Computed values

## hexagonal Mg2Ni (P6222), +1.2% biaxial strain in the (10-10) plane
DFT (PBEsol) results
DOS near EF (about ±0.4 eV): 0.518 states/eV per atom
E_strained − E_unstrained: 2.108 meV per atom
average in-plane stress (tensile positive): 1.575 GPa

## W2HfSnTe8 (C2/m)
DFT-LDA results
DOS near EF (about ±0.4 eV): 0.511 states/eV per atom

## ZrSi (Cmmm), started as Cmmm
PW91 results
DOS near EF (about ±0.4 eV): 0.533 states/eV per atom

## LiCu3In2 (P-3m1)
revTPSS results
DOS near EF (about ±0.4 eV): 0.371 states/eV per atom